Simulation summary

r²SCAN+rVV10 predicts that the reaction Cl* + H* → HCl(g) (recombinative desorption) at neighbouring atoms of two dimers in one row (Si-Cl and Si-H) on otherwise clean Si(001)-(2×1) with one subsurface C atom directly below the reaction site (surface cell area 2.36 nm²) (remark: a bare dimer is flat rather than buckled in some state) has a transition-state interatomic distance of the Cl–H bond made in the reaction of 1.44 Å, a d(Si–H) at the TS (bond cleaved) of 2.19 Å, a d(Si–Cl) at the TS (bond cleaved) of 2.51 Å and a lower bound on the imaginary vibrational wavenumber of the transition state of 242 cm^-1. r²SCAN+rVV10 predicts that the reaction SiCl3* + H* → SiCl2* + HCl(g) (elimination from an adsorbed fragment; the group's Cl leaves with the other site's H, and its Si atom bonds to that site) at the two atoms of one dimer (Si-SiCl3 and Si-H) on 2×1-reconstructed Si(001), otherwise H-terminated (surface cell area 2.36 nm²) has a transition-state interatomic distance of the Cl–H bond made in the reaction of 1.76 Å, a d(Si–Si) at the TS (bond formed) of 2.50 Å, a d(Si–Cl) at the TS (bond cleaved) of 2.74 Å, a d(Si–H) at the TS (bond cleaved) of 1.76 Å and a lower bound on the imaginary vibrational wavenumber of the transition state of 486 cm^-1. r²SCAN+rVV10 gives the reaction Cl* + H* → HCl(g) (recombinative desorption) with one atom from each of two neighbouring top atoms that aren't dimerised (SiH-Cl and SiH-H) on Ge(001)-(2×1) with its surface layer replaced by Si, otherwise H-covered (surface cell area 2.56 nm²) a transition-state interatomic distance of the Cl–H bond made in the reaction of 1.91 Å, a d(Si–H) at the TS (bond cleaved) of 1.72 Å, a d(Si–Cl) at the TS (bond cleaved) of 3.17 Å and a lower bound on the imaginary vibrational wavenumber of the transition state of 600 cm^-1. r²SCAN+rVV10 gives the etch step HCl(g) → Cl (on 1 Ir) + H (on 1 Ir) (HCl breaking its H-Cl bond) on pristine Ir(111) surface (surface unit cell of 1.02 nm²) a r(Cl-H) at the TS, bond broken of 1.37 Å and a lower bound on ν‡, the imaginary frequency at the saddle point of 185 cm^-1. r²SCAN+rVV10 gives the etch step HCl(g) → Cl (on 2 Ni) + H (on 1 Si) (HCl breaking its H-Cl bond) on bare NiSi(010), in the setting Pnma, whose b is the shortest axis (1.13 nm² cell) (remark: the surface is metastable, as it has a lower form) a r(Cl-H) at the TS, bond broken of 1.40 Å and a lower bound on ν‡, the imaginary frequency at the saddle point of 70 cm^-1.